DFT (r2SCAN) gives europium trifluoride (EuF3) (Cmcm) a density of 6.83 g/cm³, an energy above competing phases of 20 meV/atom and a cohesive energy of 5.18 eV/atom. Measurements on EuF3 (orthorhombic, Pnma) find a density of 6.78 g/cm³.
DFT (r2SCAN) predicts that KVTeO5 (P-1) has a density of 3.41 g/cm³, an energy above competing phases of 13 meV/atom and a cohesive energy of 4.74 eV/atom.
DFT (r2SCAN) gives LuScAl2O6 (Pmn21) a density of 6.39 g/cm³, an energy above competing phases of 29 meV/atom and a cohesive energy of 6.84 eV/atom.
r2SCAN+rVV10 gives RhTeCl (Pmmn) a density of 6.33 g/cm³, an energy above competing phases of 56 meV/atom, a cohesive energy of 3.86 eV/atom and a states at Fermi level of 0.20 per eV per atom.